Calculated properties

[PBEsol] Si self-diffusion along the Σ3 (111)[1-10] symmetric tilt grain boundary in diamond-cubic Si, charge state 0 (remark: not checked against measurements): energy barrier for silicon-vacancy migration parallel to [1-10] = 0.12 eV, energy barrier for silicon-vacancy migration parallel to [11-2] = 0.12 eV